Calculated properties

## Cd2Ni3Si (#166)
HSE06 results
calculated energy gap: 0.00 eV

## epsilon-Ag3Sn, +2% (001) biaxial strain, out-of-plane dimension fixed
r2SCAN results
remark: without LO-TO splitting
ω_max(Γ): 134 cm⁻¹

## ordered ZnS0.5Se0.5 (#156), +2.25% strain along [0001], no Poisson relaxation
LDA results
calculated energy gap: 1.35 eV

## CaMgSe2 (Cmcm)
SevenNet-0+D3(BJ) (machine-learned potential) results
mean atomic volume: 24.7 A^3/atom